DFT results

Crystal & Functional & Remark & Activation energy for adatom hopping on the upper terrace [eV] & Energy barrier for hops parallel to the step, at its lower edge [eV] & Step-down diffusion barrier via the hopping mechanism, relative to the upper-edge site [eV] & Step-edge (Ehrlich–Schwoebel) barrier for interlayer hopping, descent saddle minus terrace saddle [eV] & Exchange barrier for interlayer transport down the step, measured from the upper-edge site [eV] & ESB for descent by exchange (descent transition state relative to terrace transition state) [eV] \\
\hline
a single Co adatom at an A step (with a square microfacet) of Ag(111) & DFT (PBEsol) & the same calculation in r2SCAN+rVV10 missed its lab check on barriers & 0.077 & 0.473 & 0.633 & 0.550 & 0.236 & 0.153 \\
single Mn adatom at a close-packed step on the Au(100) surface & r2SCAN+rVV10 & this method missed its lab check on barriers & 0.792 & 0.510 & 0.962 & 0.241 & 0.267 & -0.455 \\